When Hf2GeAs3 (P-4m2, No. 115) is calculated with DFT (r2SCAN), the elastic constant (C11) is 211 GPa, the elastic constant (C12) is 88.5 GPa, the elastic constant (C13) is 60.6 GPa, the elastic constant (C33) is 245 GPa, the elastic constant (C44) is 27.9 GPa and the elastic constant (C66) is 115 GPa.

When Sr2P6O17 (P21, No. 4) is calculated with DFT (r2SCAN), the elastic constant (C44) is 21.5 GPa, the elastic constant (C55) is 36.0 GPa, the elastic constant (C66) is 20.2 GPa, the elastic constant (C15) is 3.2 GPa, the elastic constant (C25) is 2.4 GPa and the elastic constant (C35) is -7.8 GPa.

We ran DFT (r2SCAN) on Tm3Ru2Ge3 (thulium ruthenium germanide) (Cmcm, No. 63) and found that its elastic constant (C11) is 208 GPa, its elastic constant (C12) is 93.1 GPa, its elastic constant (C13) is 67.7 GPa, its elastic constant (C22) is 179 GPa, its elastic constant (C23) is 66.6 GPa and its elastic constant (C33) is 217 GPa.

We ran DFT (r2SCAN) on intermetallic Fe3IrAl4 (Pmmm, No. 47) and found that its elastic constant (C44) is 21.7 GPa, its elastic constant (C55) is 116 GPa and its elastic constant (C66) is 119 GPa.

When intermetallic Y2NiIrGa4 (Amm2, No. 38) is calculated with DFT (r2SCAN), the elastic constant (C11) is 152 GPa, the elastic constant (C12) is 115 GPa, the elastic constant (C13) is 52.0 GPa, the elastic constant (C22) is 192 GPa, the elastic constant (C23) is 82.5 GPa and the elastic constant (C33) is 150 GPa.

When Ca2Pd4Ge3Si (P-4m2, No. 115) is calculated with DFT (r2SCAN), the elastic constant (C11) is 141 GPa, the elastic constant (C12) is 57.8 GPa, the elastic constant (C13) is 98.2 GPa, the elastic constant (C33) is 143 GPa, the elastic constant (C44) is 37.3 GPa and the elastic constant (C66) is 20.9 GPa.

We ran DFT (r2SCAN) on Sr2PtSi2 (strontium platinum silicide) (C2/m, No. 12) and found that its elastic constant (C46) is 12.6 GPa.

When intermetallic Ca3AgZn3 (C2/m, No. 12) is calculated with DFT (r2SCAN), the elastic constant (C44) is 25.1 GPa, the elastic constant (C55) is 17.0 GPa, the elastic constant (C66) is 23.1 GPa, the elastic constant (C15) is 0.5 GPa, the elastic constant (C25) is 3.5 GPa and the elastic constant (C35) is 0.4 GPa.

We ran DFT (r2SCAN) on Tl2Ti(IO3)6 (R-3, No. 148) and found that its elastic constant (C15) is 5.6 GPa.

We ran DFT (r2SCAN) on KCrP2S7 (C2, No. 5) and found that its elastic constant (C11) is 79.2 GPa, its elastic constant (C12) is 15.6 GPa, its elastic constant (C13) is 8.3 GPa, its elastic constant (C22) is 54.0 GPa, its elastic constant (C23) is 6.1 GPa and its elastic constant (C33) is 24.2 GPa.

We ran DFT (r2SCAN) on BaScPuO6 (barium scandium plutonium oxide) (P-31c, No. 163) and found that its elastic constant (C11) is 165 GPa, its elastic constant (C12) is 94.3 GPa, its elastic constant (C13) is 49.7 GPa, its elastic constant (C33) is 84.4 GPa, its elastic constant (C44) is 33.3 GPa and its elastic constant (C15) is 14.0 GPa.

When SrV2TeO8 (C2/m, No. 12) is calculated with DFT (r2SCAN), the elastic constant (C11) is 58.8 GPa, the elastic constant (C12) is 34.5 GPa, the elastic constant (C13) is 24.6 GPa, the elastic constant (C22) is 147 GPa, the elastic constant (C23) is 61.0 GPa and the elastic constant (C33) is 103 GPa.